{"formula": "threefold-coordinated N with a dangling bond (bonded to three Ga) near Si3N4/Al0.25Ga0.75N interfaces on polar Al0.25Ga0.75N faces", "case": "0.9 Å into the Al0.25Ga0.75N from interface 2, the N face, (000-1), of Al0.25Ga0.75N against Si3N4, total charge 0, reaction: N• + H2 → N-H + H", "xc": "r2SCAN+rVV10", "remark": "one path at one site in one model; the released atom ends up bonded, not free; not checked against measurements", "apparent reaction barrier measured from the isolated neutral dangling bond and gaseous H2 [eV]": 0.68, "energy of the reaction-path end point relative to the neutral dangling bond and H2 at infinite separation [eV]": -0.38, "total-energy change from separated reactants to separated products [eV]": 0.03}
{"formula": "an N dangling bond (backed by three Ga) near the interface of Si3N4 on the polar faces of GaN", "case": "0.9 Å into the GaN from interface 2, the N face, (000-1), of GaN against Si3N4, total charge 0, reaction: N• + H2 → N-H + H", "xc": "HSE06", "remark": "one path at one site in one model; the released atom ends up bonded, not free; not checked against measurements", "apparent reaction barrier measured from the isolated neutral dangling bond and gaseous H2 [eV]": 0.83, "energy of the reaction-path end point relative to the neutral dangling bond and H2 at infinite separation [eV]": -0.36, "total-energy change from separated reactants to separated products [eV]": -0.21}
{"formula": "threefold-coordinated N with a dangling bond (bonded to three Ga) near SiO2/GaN interfaces on polar GaN faces", "case": "0.8 Å into the GaN from interface 2, the N face, (000-1), of GaN against SiO2, total charge 0, reaction: N• + H2 → N-H + H", "xc": "RPBE", "remark": "one path at one site in one model; no saddle lies above both ends; not checked against measurements", "apparent reaction barrier measured from the isolated neutral dangling bond and gaseous H2 [eV]": 1.09}